Calculated properties

Crystal & System & Method & Remark & Result \\
\hline
near-interface N-Al3 dangling bond for Al$_2$O$_3$ on Al$_{0.25}$Ga$_{0.75}$N(0001) & 1.1 Å into the Al0.25Ga0.75N from interface 2, the N face, (000-1), of Al0.25Ga0.75N against Al2O3, total charge 0, reaction: N-H + H′2 → N-H′ + HH′ & RPBE & one path at one site in one model; not checked against measurements & initial-state energy relative to the isolated neutral passivated site and gas-phase H$_2$ 1.47 eV; energy of the transition state with respect to a lone neutral passivated site and a free H$_2$ molecule 3.32 eV; relative energy of the final state (zero = neutral passivated site alone + H$_2$ gas) 1.46 eV \\
As• site back-bonded to two Ga and one As, near the interface of Al$_2$O$_3$ grown on As-terminated GaAs(001) & 1.6 Å into the GaAs from interface 2, the lower As-terminated (001) face of GaAs against Al2O3, total charge 0, reaction: As-H + H′2 → As-H′ + HH′ & r²SCAN+rVV10 & one path at one site in one model; an end point may not be fully relaxed; not checked against measurements & initial-state energy relative to the isolated neutral passivated site and gas-phase H$_2$ 0.14 eV \\
Ge_2Si≡Ge• centre near the interface of SiO$_2$ on relaxed Si$_{0.25}$Ge$_{0.75}$(001) & 0.5 Å into the Si0.25Ge0.75 from interface 2, total charge 0, reaction: Ge-H + H′2 → Ge-H′ + HH′ & RPBE & one path at one site in one model; the same calculation in HSE06 missed its lab check & initial-state energy relative to the isolated neutral passivated site and gas-phase H$_2$ 0.24 eV; energy of the transition state with respect to a lone neutral passivated site and a free H$_2$ molecule 3.07 eV; relative energy of the final state (zero = neutral passivated site alone + H$_2$ gas) 1.05 eV \\
C3≡Si• dangling bond near the Al$_2$O$_3$/4H-SiC(0001) interface & 0.9 Å into the 4H-SiC from interface 1, the Si face, (0001), of 4H-SiC against Al2O3, total charge 0, reaction: Si-H + H′2 → Si-H′ + HH′ & r²SCAN+rVV10 & one path at one site in one model; the same calculation in HSE06 missed its lab check & initial-state energy relative to the isolated neutral passivated site and gas-phase H$_2$ 1.07 eV; energy of the transition state with respect to a lone neutral passivated site and a free H$_2$ molecule 2.89 eV; relative energy of the final state (zero = neutral passivated site alone + H$_2$ gas) 1.08 eV \\
threefold-coordinated N with a dangling bond (bonded to two Al and one Ga) near SiO$_2$/Al$_{0.25}$Ga$_{0.75}$N interfaces on polar Al$_{0.25}$Ga$_{0.75}$N faces & 0.8 Å into the Al0.25Ga0.75N from interface 2, the N face, (000-1), of Al0.25Ga0.75N against SiO2, total charge 0, reaction: N-H + H′2 → N-H′ + HH′ & r²SCAN+rVV10 & one path at one site in one model; not checked against measurements & initial-state energy relative to the isolated neutral passivated site and gas-phase H$_2$ 0.47 eV; energy of the transition state with respect to a lone neutral passivated site and a free H$_2$ molecule 1.98 eV; relative energy of the final state (zero = neutral passivated site alone + H$_2$ gas) 0.47 eV \\
threefold-coordinated As with a dangling bond, bonded to one As, one Ga and one In, near the interface of Al$_2$O$_3$ on the As-terminated In$_{0.5}$Ga$_{0.5}$As(001) surface & 1.4 Å into the In0.5Ga0.5As from interface 2, the lower As-terminated (001) face of In0.5Ga0.5As against Al2O3, total charge 0, reaction: As-H + H′2 → As-H′ + HH′ & RPBE & one path at one site in one model; an end point may not be fully relaxed; the path dips below its start; not checked against measurements & initial-state energy relative to the isolated neutral passivated site and gas-phase H$_2$ 0.47 eV \\